G₀W₀@r2SCAN gives tetragonal Al2MgGeN4 (I-42m) a calculated G₀W₀ quasiparticle band gap of 5.37 eV.
G₀W₀@r2SCAN predicts that monoclinic BeLiBO3 (P21/c) has a calculated G₀W₀ quasiparticle band gap of 9.84 eV.